When CaCu5-type SrPt5(30-31) surface is calculated with DFT (r2SCAN), the surface formation energy is 1.58 J m⁻².

When tetragonal TaMo4Si3(110) surface (space group I4/mcm, tetragonal) is calculated with DFT (r2SCAN), the surface formation energy is 2.39 J m⁻².

When orthorhombic Cu5Si2(131) surface (space group Cmcm, orthorhombic) is calculated with DFT (r2SCAN), the surface formation energy is 1.08 J m⁻².

When monoclinic Cd2Ge2As3P(11-1) surface (space group C2, monoclinic) is calculated with DFT (r2SCAN), the surface formation energy is 0.61 J m⁻².

We ran r2SCAN+rVV10 on orthorhombic Pb6O(BO3)3Br(110) surface (space group Pbcm, orthorhombic) and found that its surface formation energy is 0.41 J m⁻².

We ran DFT (r2SCAN) on orthorhombic Ta4MoFe(131) surface (space group Cmmm, orthorhombic) and found that its surface formation energy is 2.75 J m⁻².

When cubic CoPt3Si8(100) surface (space group Pm-3m, cubic) (without spin polarization) is calculated with DFT-LDA, the surface formation energy is 1.60 J m⁻².

We ran r2SCAN+D4 on the (001) surface of CdBi (space group C2/m) and found that its surface formation energy is 0.25 J m⁻².

When tetragonal ThFeIr2(111) surface (space group P4/mmm, tetragonal) is calculated with DFT (r2SCAN), the surface formation energy is 1.40 J m⁻².

We ran DFT (r2SCAN) on the (10-1) surface of TiNb2C3 (space group C2/m) and found that its surface formation energy is 1.65 J m⁻².

We ran DFT (r2SCAN) on monoclinic Pd5Te6(021) surface (space group C2/m, monoclinic) and found that its surface formation energy is 0.29 J m⁻².

We ran DFT (r2SCAN) on hexagonal Zr5CuSn3(11-22) surface (space group P63/mcm, hexagonal) and found that its surface formation energy is 1.59 J m⁻².

We ran DFT (r2SCAN) on cubic Pd5Se8(211) surface (space group F-43m, cubic) and found that its surface formation energy is 0.47 J m⁻².

We ran r2SCAN+U on tetragonal Ca2MnF6(100) surface (space group P42/mnm, tetragonal) and found that its surface formation energy is 0.65 J m⁻².

When monoclinic HfNb2C3(10-1) surface (space group C2/m, monoclinic) is calculated with DFT (r2SCAN), the surface formation energy is 1.68 J m⁻².

We ran DFT (r2SCAN) on cubic Cu3HfTe4(100) surface (space group P-43m, cubic) (different surface termination) and found that its surface formation energy is 0.39 J m⁻².

When orthorhombic ZrNbN3(100) surface (space group Pnma, orthorhombic) is calculated with DFT (r2SCAN), the surface formation energy is 1.17 J m⁻².

We ran r2SCAN+U on cubic Mg24Ni7MnO32(100) surface (space group Pm-3m, cubic) and found that its surface formation energy is 1.06 J m⁻².

We ran r2SCAN+rVV10 on monoclinic Pb5Te7(110) surface (space group C2/m, monoclinic) (remark: perhaps lowered by a distortion) and found that its surface formation energy is 0.19 J m⁻².

We ran r2SCAN+U on the (11-20) surface of Mn3TeO6 (space group R-3) (remark: perhaps lowered by a distortion) and found that its surface formation energy is 0.97 J m⁻².

We ran r2SCAN+rVV10 on triclinic ordered GaSe0.5S2.5(1-11) surface (space group P1, triclinic) and found that its surface formation energy is 0.27 J m⁻².

We ran DFT (r2SCAN) on monoclinic Nb5In(001) surface (space group C2/m, monoclinic) and found that its surface formation energy is 2.02 J m⁻².

We ran DFT (r2SCAN) on triclinic Sr4Zr3TiO12(-112) surface (space group P-1, triclinic) and found that its surface formation energy is 1.30 J m⁻².

We ran DFT (r2SCAN) on the (112) surface of ZrNiGe2 (space group P4/nmm) and found that its surface formation energy is 1.62 J m⁻².

We ran r2SCAN+rVV10 on orthorhombic Ba2La2Se5(001) surface (space group Cmcm, orthorhombic) and found that its surface formation energy is 0.56 J m⁻².

When tetragonal Ti4ZnGe7(118) surface (space group I-4m2, tetragonal) is calculated with DFT (r2SCAN), the surface formation energy is 1.29 J m⁻².

When trigonal Hf6CN2(101) surface (space group P-31m, trigonal) is calculated with DFT (r2SCAN), the surface formation energy is 2.10 J m⁻².

When ε-iron monosilicide(110) surface (space group P213, cubic) (without spin polarization) is calculated with DFT (r2SCAN), the surface formation energy is 2.78 J m⁻².

We ran DFT (r2SCAN) on the (101) surface of MgCdBr4 (space group I-4) and found that its surface formation energy is 0.24 J m⁻².

When tetragonal Mg8Be7SnTe16(105) surface (space group I-4, tetragonal) is calculated with DFT (r2SCAN) (remark: may be polar), the surface formation energy is 0.46 J m⁻².

When monoclinic La3Ni4Al7(100) surface (space group C2/m, monoclinic) (without spin polarization) is calculated with r2SCAN+rVV10, the surface formation energy is 1.40 J m⁻².

When the (100) surface of Tl2MgTe2 (space group Ibam) is calculated with DFT (r2SCAN), the surface formation energy is 0.21 J m⁻².